DFT results

When an O atom (bonded to 2 In and 2 Zn; 1.81 Å from the defect) at interstitial H (charge +1; as a hydroxyl; nearest metals Zn at 2.3 Å, Zn at 2.5 Å, In at 2.5 Å, In at 2.6 Å and In at 2.8 Å) in am-InGaZnO4 is calculated with HSE06 on r2SCAN geometries (remark: such values missed their lab check; a learned potential made the glass), the electric quadrupole coupling constant C_Q of the O-17 nucleus is -3.65 MHz.